First-principles data

HSE06 hybrid DFT gives Ga3BN4 [P-43m, #215] an alloy formation enthalpy from the F-43m parent compounds GaN and BN of 215.9 meV per atom.